DFT results

Within r2SCAN+rVV10, the etch step (*N)2ZrF2 + HF(g) → (*N)ZrF3 + *NH (HF breaking the Zr-N back bond; once the site has reacted with 1 HF; Zr in place of the reacting Si atom; the site also has a dative bond to *NH; the site also has a dative bond to *NH2) on β-Si$_3$N$_4$(0001) surface with 6.0 NH$_2$ groups and 6.0 NH groups per nm² (simulation cell of 1.50 nm²) (remark: the saddle covers only a later part of the step; the saddle may be that of another motion) is found to have a change Δp in the outward component of the cell's electric dipole moment from the starting surface to the activated complex of -0.26 e Å.